Computed values

Formula  Symmetry  Case  Functional  Remark  Result
Hf5In  P4/mmm  (110) surface, 6.6 Å film  DFT (PBEsol)  -  surface energy 1.71 J/m²
Sr$_{7}$H$_{12}$Br$_{2}$  No. 174  neutral Br vacancy ($\mathrm{V_{Br}}$) (23-fold site), relative to the pure elements, supercell of 63 atoms  MACE-MPA-0 (machine-learned potential)  doubtful: a label or description may not fit the structure that was computed  formation energy 4.03 eV
Zr$_{4}$Ru  No. 87  -  rev-vdW-DF2  doubtful: it includes the strain energy of another functional's geometry  formation energy -0.26 eV per atom
CaAg$_{2}$Cu$_{9}$  No. 12  neutral O interstitial defect ($\mathrm{O_{i}}$), relative to the pure elements, supercell of 36 atoms  MACE-MPA-0 (machine-learned potential)  -  formation energy -0.95 eV
V5MoFe2  I4/mmm  W substituting for Mo, 1 in 4  DFT (r2SCAN)  -  substitution energy 0.22 eV
Ga$_{4}$N$_{3}$As  No. 8  -  HSEsol  -  computed band gap 0.00 eV
CoCu  P4/nmm  (100) surface, 7.1 Å film  DFT (PBEsol)  -  work function 4.80 eV
MgHg$_{2}$Te$_{3}$  No. 9  (010) surface plane, slab thickness = 6.9 Å  MS-B86bl  -  ionization potential 4.97 eV
FePd6Au5  Cmmm  (010) surface, 11.9 Å film  hybrid DFT (HSE06)  doubtful: it includes the strain energy of another functional's geometry  surface energy 1.18 J/m²
BaAu$_{3}$Ge  -  (100) thin film, around 12 Å in thickness, indices relative to the ordered structure's axes, outermost Au exchanged for Ag  hybrid DFT (HSE06)  -  work function 3.60 eV
InAl$_{2}$Ga$_{3}$Se$_{5}$S  No. 8  -  mBJ  -  hole mass (harmonic mean over directions) 0.499 m_e
W$_{2}$TiMoS$_{8}$  No. 25  neutral H interstitial defect ($\mathrm{H_{i}}$), cell size N$_{atoms}$ = 24  HSE06+D3(BJ)  -  density of states within about 0.4 eV of the Fermi level 0.115 states/eV per atom
La4AuBr5  C2/m  (010) surface, 4.1 Å film  DFT (PBEsol)  -  computed band gap 0.00 eV
ZrPd$_{2}$  No. 139  neutral C interstitial defect ($\mathrm{C_{i}}$), 27-site supercell, μ_Zr at the Zr-rich limit  r2SCAN+SOC  doubtful: it includes the strain energy of another functional's geometry  formation energy 1.14 eV
RbBaBr$_{3}$  No. 59  (100) surface plane, slab thickness = 12.2 Å  vdW-DF3-opt2  doubtful: it includes the strain energy of another functional's geometry  surface energy 0.31 J/m²
ZrWCoSi$_{2}$  No. 119  (100) surface plane, slab thickness = 7.5 Å  BEEF-vdW  -  work function 4.77 eV
Ba$_{2}$NiTe$_{4}$O$_{10}$Cl$_{2}$  No. 2  neutral Cl vacancy ($\mathrm{V_{Cl}}$), cell size N$_{atoms}$ = 38  hybrid DFT (HSE06)  -  largest shift of a host atom 0.322 Å
Ga$_{5}$Al$_{3}$P$_{5}$As$_{3}$  No. 1  neutral Ga vacancy ($\mathrm{V_{Ga}}$) (site 3 of 5), relative to the pure elements, supercell of 32 atoms  DFT (LDA)  doubtful: it includes the strain energy of another functional's geometry  formation energy 2.68 eV
cubic Ca$_{2}$Sn  No. 225  As incorporated on the Sn sublattice ($\mathrm{As_{Sn}}$), site fraction 1/8  vdW-DF-C09  doubtful: the moment doesn't fit the electron count, so bands are partly filled on this k-mesh  net spin moment of the cell 0.661 μB; largest spin moment on one atom 0.046 μB
Pt7Cu  Fm-3m  Sn substituting for Pt (next to 2 Cu and 10 Pt), 1 in 28  DFT (PBEsol)  doubtful  substitution energy -1.11 eV
In5AlP4Sb2  P1  As substituting for P (site 2 of 4), 1 in 8  hybrid DFT (HSE06)  -  computed widest gap near the Fermi level 0.467 eV; computed gap between filled and empty levels 0.467 eV
Ta$_{5}$Mo$_{2}$  No. 166  (0001) surface plane, slab thickness = 13.0 Å  r2SCAN+SOC  -  surface energy 3.50 J/m²
Sr$_{4}$Au$_{2}$N  No. 139  neutral N vacancy ($\mathrm{V_{N}}$), cell size N$_{atoms}$ = 35  rev-vdW-DF2  -  density of states within about 0.4 eV of the Fermi level 0.503 states/eV per atom
In$_{5}$GaN$_{6}$  No. 146  neutral Ga-on-In antisite defect ($\mathrm{Ga_{In}}$) (site 1 of 3), cell size N$_{atoms}$ = 24  WC  -  computed gap between filled and empty levels 0.022 eV
Ga$_{4}$Al$_{3}$As$_{7}$  No. 5  neutral As vacancy ($\mathrm{V_{As}}$) (site 4 of 4), cell size N$_{atoms}$ = 56  hybrid DFT (HSE06)  -  computed widest gap near the Fermi level 0.948 eV; computed gap between filled and empty levels 0.000 eV
Y$_{3}$InN$_{2}$  No. 194  Ti incorporated on the Y sublattice ($\mathrm{Ti_{Y}}$) (3-fold site), site fraction 1/18  hybrid DFT (HSE06)  -  density of states within about 0.4 eV of the Fermi level 0.272 states/eV per atom
CsNa2Bi  Fm-3m  -  hybrid DFT (HSE06)  doubtful: it includes the strain energy of another functional's geometry  formation energy -0.39 eV per atom
tetragonal BaMoO$_{4}$  -  (001) surface plane, slab thickness = 9.5 Å  v2-sregTM  -  ionization potential 7.04 eV
In$_{7}$GaP$_{8}$  No. 8  As incorporated on the P sublattice ($\mathrm{As_{P}}$) (site 5 of 8), site fraction 1/16  DFT (PBEsol)  -  substitution energy 0.07 eV
Cs$_{3}$KAu$_{2}$P$_{2}$  No. 6  neutral P vacancy ($\mathrm{V_{P}}$) (site 1 of 2), relative to the pure elements, supercell of 32 atoms  r2SCAN+D4  -  formation energy 2.88 eV
Lu$_{4}$Te$_{3}$S$_{3}$O  No. 5  -  hybrid DFT (HSE06)  -  median energy of the optical transitions 5.059 eV
Hg$_{7}$ZnSe$_{3}$Te$_{5}$  No. 8  neutral Hg vacancy ($\mathrm{V_{Hg}}$) (site 4 of 7), relative to the pure elements, supercell of 48 atoms  hybrid DFT (HSE06)  -  formation energy 2.10 eV